DFT results

| crystal | system | theory | remark | result |
|---|---|---|---|---|
| an O vacancy in amorphous In-Ga-Zn oxide (In:Ga:Zn = 3:1:1) | - | HSE06 (relaxed in HSE06) | a learned potential made the glass; not checked against measurements | site-to-site standard deviation of the minimum single-hop vacancy migration barrier, q = +2 0.32 eV |
| gaseous RuMeCl3 | name: trichloro(methyl)ruthenium | PBE0-D3(BJ)//ωB97X-D3(BJ) | a ground state's spin is unsure | electronic energy of the triplet state with respect to the singlet state 0.00 eV; electronic energy difference E(quintet) − E(singlet) 0.32 eV |